Calculations on an In atom (bonded to 6 O; to 5 O without the defect; 3.45 Å from the defect) at interstitial H (charge +1; as a hydroxyl; nearest metals Zn at 2.6 Å, In at 2.7 Å, In at 3.0 Å, In at 3.0 Å and In at 3.0 Å) in a-InGaZnO (In:Ga:Zn = 2:1:1) with LAK on r2SCAN geometries (remark: such values missed their lab check, which had only other elements; a learned potential made the glass; includes a lasting rearrangement of the glass) yield a C_Q (e²qQ/h) of ¹¹⁵In of 191 MHz.

Calculations on the ionization equilibrium [Cd(C2HO4)(H2O)5]⁺ ⇌ H⁺ + [Cd(C2O4)(H2O)4] + H2O in aqueous media (ligand, in any protonation state: oxalate) with PBE0-D3(BJ)/SMD//B3LYP-D4 with 12 explicit outer waters (remark: the same calculation in ωB97M-V/SMD missed its lab check; the method's mean absolute error on like measurements is 2.2 log units) yield a pKa value at 25 °C of -0.6.

With PBEsol ΔSCF on HSE06 geometries, we obtain for an N atom (bonded to 1 H at 1.01 Å, 1 Al at 1.90 Å and 2 Ga at 1.97 Å; bonded to the added H; 6.4 Å into the Al0.25Ga0.75N from the interface at the N face (000-1) of Al0.25Ga0.75N) at interstitial H (charge +1; 5.4 Å into the Al0.25Ga0.75N from the interface at the N face (000-1) of Al0.25Ga0.75N) in a stack of Al2O3 on Al0.25Ga0.75N(0001) (remark: atoms' shifts narrowly missed their lab check; one small model of the interface; the glass has partly ordered) a ΔEB(N 1s) with respect to the mean EB inside the Al0.25Ga0.75N without the defect of 1.22 eV, an initial-state term of the N 1s XPS chemical shift, measured from the mean peak position within the Al0.25Ga0.75N layer of the defect-free model of 0.84 eV and a core-hole screening term in the nitrogen 1s photoemission shift from the mean line inside the Al0.25Ga0.75N before the defect is introduced of 0.38 eV.

Calculations on Ga transport along the coincidence interface of Ru(0001) with TiN(111), Ti-terminated (16:13 lattice match, 13.9° rotation, strains of 0.3% and 0.3% in TiN) with r²SCAN (remark: this method missed its lab check; an idealized interface) yield an activation energy for migration of the Ga–vacancy pair on Ru sites along [2-1-10] of 2.12 eV and an activation energy for migration of the Ga–vacancy pair on Ru sites along [01-10] of 2.12 eV.

Calculations on an ordered monolayer of the sulfonic acid C18H38O3S (R-SO3H → RSO3* + ½ H2, R = octadecyl) on bare TiN(100) (3.74 molecules per nm², 1 per cell) with rev-vdW-DF2 (remark: this kind of calculation missed its lab check; such tilts were far too large) yield an inclination of the molecular tails to the surface normal of 53 deg.

With rev-vdW-DF2 on r2SCAN+rVV10 geometries, we obtain for the reaction Si-O + HBr → Si-Br + H-O of one molecule with one Si-O bond in BPSG with an atomic ratio B:P:Si = 3:2:14 (modeled as Si28B6P4O75) (at one 1.62 Å bond in a linkage with Si–O–B angle 123°, chosen for a low saddle-point energy, nearest neighbours 4 O for the attacked Si and 1 B plus 1 Si for the leaving O) (remark: not checked against measurements; the glass is a bond-switching model) an energy of the unreacted molecule adjacent to the bond vs. the isolated molecule and guest-free glass of -0.23 eV.

With rev-vdW-DF2, we obtain for CH3 adsorbed on Ru/Si-terminated CsCl-type RuSi(110) precovered with 2.1 tmm per nm² (0.97 nm² cell, tmm: trimethylenemethane) a total net Bader charge summed over the adsorbate atoms of -0.27 e, a ΔΦ_ads of 0.01 eV and a maximum harmonic vibrational wavenumber of the adsorbate of 3021 cm^-1.

Calculations on a surface Al atom (bonded to 7 Al, and to N of the adsorbate; level with the adsorbate-free surface's top heavy atom) beside the adsorbed product of the step N2H4 → NHNH2* + H* (N2H4 dissociates at a bond to H) on bare Al(111) slab (surface coverage 0.91 nm⁻²) with r2SCAN ΔSCF on r2SCAN+rVV10 geometries (remark: its lab check passed, but had no case like this; the product may have lower forms) yield a binding energy of the Al 2p3/2 photoemission line (zero at the Fermi level, calibrated using one measured line) of 72.92 eV, an aluminum 2p3/2 core-electron binding energy shift (ΔCEBE) from the same level in the substrate of 0.27 eV, an Al 2p3/2 core-level shift excluding final-state screening, relative to the same line of the substrate of 0.24 eV and an Al 2p3/2 final-state shift vs. the substrate line of 0.03 eV.

With HSE06, we obtain for ferroelectric orthorhombic ZrO2 (space group Pca21) with 1.56% of the anion sites occupied by N and 1.56% by H (Zr32O62NH supercell, zero stress) (remark: not checked against measurements) a unit-cell parameter a of 5.264 Å, a b of 5.058 Å and a c-axis lattice parameter of 5.089 Å.

Calculations on non-polar orthorhombic HfO2 (space group Pbcn) doped with 12.5 cat.% Ce (εxx = εyy = +2% referred to the polar phase's (111) plane, this phase's own lowest-energy orientation, one SQS realization, Hf28Ce4O64) with PBEsol (remark: not checked against measurements) yield a film energy relative to the polar orthorhombic phase (Pca2_1) film of 37.6 meV per formula unit.

Calculations on the Y_Zr–Al_Si complex in zircon (O4SiZr) (charge -1, spin 1/2, about Cs symmetry, nucleus: Y with 8 O at 2.18 to 2.41 Å, part of the defect, 2.3 Å from the atom with the most spin) with PBEsol on HSE06 geometries yield a Voronoi spin population of the atom of -0.004 electrons.

Calculations on an O atom (neighbours Ga at 1.91 Å (which has 5 O), Ga at 1.92 Å (4 O), Ga at 1.96 Å (4 O); 2.16 Å from the defect) at an O vacancy (charge +2; the missing O was bonded to 3 Ga; nearest metals Ga at 1.9 Å, Ga at 2.4 Å, Ga at 2.7 Å, Ga at 3.0 Å and Ga at 3.2 Å) in amorphous Ga2O3 with r²SCAN (remark: not checked against measurements; a learned potential made the glass; without the cell's charged background, about 0.2 eV higher per unit of positive charge; with the core hole its sign may differ) yield an O 1s binding energy shift without final-state effects, relative to the O average in the defect-free film of 0.88 eV and a defect-induced initial-state shift in the O 1s binding energy of the same atom of 1.33 eV.

Calculations on a near-interface Si DB (three Si back bonds) with extra S in HfO2/Si(001) (d = 0.6 Å into Si, interface 1: upper Si(001)/HfO2) with HSE06 (remark: one site in one model; one charge is only metastable; a lower structure may be missing; the passivant also bonds to other atoms; the defect moves or rebonds away from this site; a nearby site is lower; a lower state of another sort isn't counted; its depth differs with its charge; this method missed its lab check) yield an ε(0/-1) − E_VBM, Si of 1.22 eV.

With optB86b-vdW on r2SCAN geometries, we obtain for Nb diffusion via vacancies in B2Hf (P6/mmm) (occupying the Hf lattice site, associated with a missing Hf atom) (remark: not checked against measurements; may not be converged with the cell's size) a solute–vacancy binding enthalpy at 0 K (positive when the pair is bound) of 0.31 eV.

Calculations on the reaction Si-O + H2 → Si-H + H-O of one molecule with one Si-O bond in amorphous Zn2SiO4 (at the bond with the lowest transition state found) with r2SCAN on r2SCAN+rVV10 geometries (remark: barely checked against measurements; a learned potential made the glass; probably about 0.2 eV too low, to judge by coupled cluster on molecules; the search is unsure in glasses with a metal; reducing the cations instead may be far more favourable; a higher saddle may lie on the way; includes the molecule's move from another atom, where it may react more easily) yield a reaction barrier measured from the molecule's most stable state beside the bond of 1.23 eV.

With DD-RSH-CAM, we obtain for P_i in GeSi3 (P-4m2) (alloy with ordered site occupancies) (remark: a lower state may be missing; a charge may not be stable; this method missed its lab check on levels) a ZPL position for hole capture by a center of charge 0 of 0.44 eV.

With r²SCAN, we obtain for a Zn atom (neighbours O at 1.89, 1.95, 1.96 and 1.96 Å; nearest metal In at 2.91 Å) in a-InGaZnO (In:Ga:Zn = 10:1:1) (quenched, defect-free, sample ID 6) (remark: not checked against measurements; a learned potential made the glass) a Zn 1s binding energy shift without final-state effects, relative to the Zn average in the defect-free film of -0.51 eV.

Calculations on gaseous TiH(iPr)3 (name: hydridotriisopropyltitanium) with ωB97X-D3(BJ) yield a ZPE of 7.711 eV.

With r2SCAN ΔSCF, we obtain for an In atom (with a share of the trapped electrons; neighbours O at 2.19, 2.22, 2.23 and 2.23 Å; nearest metal Zn at 3.05 Å; 2.12 Å from the defect) at an O vacancy (charge 0; the missing O was bonded to 1 In and 3 Zn; nearest metals In at 2.1 Å, Zn at 2.2 Å, Zn at 2.5 Å, Zn at 2.7 Å and Zn at 3.1 Å) in a-In-Zn-O (cation ratio In:Zn = 1:5) (remark: not checked against measurements; a learned potential made the glass; it may ionize in a larger cell) an In 3d chemical shift in binding energy, referenced to the average of all In sites in the defect-free film of -0.97 eV.

With rev-vdW-DF2, we obtain for Ni(CH2CHCH2)2 on nickel-terminated δ-Ni2Si(100) (axes b < a < c) with a pre-existing SiCl coverage of 8.6 per nm² (periodic surface cell of 1.05 square nanometres) (remark: the layer has a lower arrangement that the search missed) a total net Bader charge summed over the adsorbate atoms of 0.15 e, a ΔΦ_ads of -0.60 eV and a maximum harmonic vibrational wavenumber of the adsorbate of 3117 cm^-1.

With PBE0-D3(BJ) on r2SCAN+rVV10 geometries, we obtain for the reaction Si-C + HBr → Si-Br + H-C of one molecule with one Si-C bond in a-SiC:H with 42 at.% H (modeled as Si40C44H60) (scissile Si–C bond of 1.88 Å, picked for low TS energy, attacked Si bound to 3 C and 1 Si, leaving C bound to 2 H and 2 Si at angles of 111°, 111° and 112° to the bond) (remark: the same calculation in r2SCAN+rVV10 missed its lab check on reaction energies; the glass is a bond-switching model) a product-state energy with the free molecule plus empty glass as the zero of energy (negative = more stable) of -0.76 eV.

With TASK, we obtain for a near-interface C_Si defect in SiO2/4H-SiC(11-20) (d = 2.0 Å from interface 2 into a-SiO2, first shell 1 C / 3 O) (remark: one site in one model; the same calculation in HSE06 missed its lab check) an Et − Ev (+1/0), 4H-SiC of 0.78 eV.

Calculations on the Sr_Zr–N_O complex in m-O2Zr (charge +3, on the O site with 3 Zr at 2.05 to 2.16 Å, atom: Sr with 9 O at 2.20 to 3.12 Å and 1 N at 2.72 Å, part of the defect) with HSE06 ΔSCF on r2SCAN geometries (remark: such values missed their lab check, which had only other elements) yield a Sr 3d XPS chemical shift vs. Sr on the Zr site (q = -2) of 3.02 eV.

With HSE06 on r2SCAN geometries, we obtain for an O atom (bonded to 3 In and 1 Zn at 1.88 to 2.19 Å) in amorphous In-Ga-Zn oxide (In:Ga:Zn = 3:1:1) (defect-free, quenched sample 8) (remark: such values missed their lab check; a learned potential made the glass; the sign means little, as η is near 1) a ¹⁷O quadrupole coupling constant (C_Q) of -1.53 MHz.